{"compound": "SrSiVBiO8", "space_group": "P3", "method": "DFT-HSE06", "formation enthalpy [eV/atom]": -2.05}
{"compound": "Sc8AlIn3Se4", "space_group": "R-3m", "method": "DFT-PBEsol", "formation enthalpy [eV/atom]": -1.02}
{"compound": "Sr2Zn2HgAl", "space_group": "P-6m2", "method": "DFT-r2SCAN", "formation enthalpy [eV/atom]": -0.34}
{"compound": "ScSeS", "space_group": "C2/m", "method": "DFT-r2SCAN", "formation enthalpy [eV/atom]": -1.73}
{"compound": "Zr2PtNi", "space_group": "Pmn21", "method": "LAK", "remark": "doubtful: it includes the strain energy of another functional's geometry", "formation enthalpy [eV/atom]": -0.78}
{"compound": "Y2Au2SiGe", "space_group": "Cm", "method": "DFT (LDA)", "remark": "doubtful: it includes the strain energy of another functional's geometry", "formation enthalpy [eV/atom]": -0.92}
{"compound": "Sr2Ca2Mg", "space_group": "I4/mmm", "method": "DFT (LDA)", "remark": "doubtful: it includes the strain energy of another functional's geometry", "formation enthalpy [eV/atom]": 0.02}
{"compound": "V6FeIr", "space_group": "Pm-3", "method": "AM05", "remark": "doubtful: it includes the strain energy of another functional's geometry", "formation enthalpy [eV/atom]": -0.34}
{"compound": "CoPt2Ni3", "space_group": "P3m1", "method": "DFT-PBEsol", "formation enthalpy [eV/atom]": 0.03}
{"compound": "Zn4Sn3SiP8", "space_group": "C2", "method": "DFT-HSE06", "remark": "doubtful: it includes the strain energy of another functional's geometry", "formation enthalpy [eV/atom]": -0.27}
{"compound": "LaBrI2", "space_group": "Cmcm", "system": "sheet, 1 layer", "method": "rMS-RPBEl", "remark": "doubtful: it includes the strain energy of another functional's geometry", "formation enthalpy [eV/atom]": -1.73}
{"compound": "yttrium oxide (Y2O3)", "space_group": "R-3c", "method": "DFT (LDA)", "remark": "doubtful: it includes the strain energy of another functional's geometry", "formation enthalpy [eV/atom]": -3.91, "experimental value": "Y2O3 (Ia-3): formation enthalpy = -1900 kJ/mol (298 K)"}
{"compound": "HfZrIrW3", "space_group": "R3m", "method": "DFT-r2SCAN", "formation enthalpy [eV/atom]": -0.31}
{"compound": "ordered ZrI2.5Cl0.5", "space_group": "Amm2", "method": "DFT-PBEsol", "remark": "doubtful: it includes the strain energy of another functional's geometry", "formation enthalpy [eV/atom]": -1.31}
{"compound": "La2W3O12", "space_group": "C2/c", "method": "vdW-DF2", "remark": "doubtful: it includes the strain energy of another functional's geometry", "formation enthalpy [eV/atom]": -2.95, "experimental value": "formation enthalpy = -4540 kJ/mol"}
{"compound": "MgZn4S3Te2", "space_group": "R3m", "method": "SCAN", "remark": "doubtful: it includes the strain energy of another functional's geometry", "formation enthalpy [eV/atom]": -0.75}
{"compound": "La2Zn2AsSbO2", "space_group": "P4mm", "method": "DFT-HSE06", "remark": "doubtful: it includes the strain energy of another functional's geometry", "formation enthalpy [eV/atom]": -1.94}
{"compound": "BaMgCu2", "space_group": "R-3m", "method": "SevenNet-l3i5 (machine-learned potential)", "formation enthalpy [eV/atom]": -0.08}
{"compound": "La4AgIn", "space_group": "P4/mmm", "method": "DFT-r2SCAN", "formation enthalpy [eV/atom]": -0.27}
{"compound": "SrNiGe2", "space_group": "Cmcm", "method": "DFT-PBEsol", "formation enthalpy [eV/atom]": -0.57}
{"compound": "LaYRu2Pb2Si2", "space_group": "P-1", "method": "DFT-PBEsol", "formation enthalpy [eV/atom]": -0.66}
{"compound": "MoVS3Se", "space_group": "Pm", "method": "PET-OMat-S (machine-learned potential)", "remark": "doubtful: it includes the strain energy of another functional's geometry", "formation enthalpy [eV/atom]": -0.83}
{"compound": "PbO", "space_group": "P63mc", "method": "DFT-r2SCAN", "remark": "doubtful: it includes the strain energy of another functional's geometry", "formation enthalpy [eV/atom]": -1.18, "experimental value": "PbO (phase not stated): formation enthalpy = -220.9 kJ/mol"}
{"compound": "Hg2Zn8S2Te5Se3", "space_group": "C2", "method": "PET-MAD-S 1.6 (machine-learned potential)", "formation enthalpy [eV/atom]": -0.62}